MgCu₂Se₂(112̄0) surface (R3̄m), film thickness 11.7 Å
functional: HSEsol
electron affinity: 4.02 eV

NaCa₃Bi₂H(010) surface (Immm), film thickness 9.4 Å
functional: r2SCAN
electron affinity: 2.01 eV

La₂GeS₅(100) surface (Pbam), film thickness 7.7 Å
functional: HSE06
electron affinity: 5.26 eV

ordered WSe₁.₅Te₀.₅ (Pm), two-dimensional crystal, 1L
functional: LDA
remark: doubtful
electron affinity: 5.38 eV